Cu3Al [P3m1] by DFT-HSE06 → density of states within about 0.4 eV of the Fermi level 0.247 states/eV per atom
tetragonal TiCoNi6 [P4/mmm, no. 123], point defect Li_Ni (site 1 of 2), 1 in 24 by r²SCAN+rVV10 → density of states within about 0.4 eV of the Fermi level 0.769 states/eV per atom, spin polarisation near the Fermi level -63.78 %, net spin moment of the cell 15.66 μB, largest spin moment on one atom 2.167 μB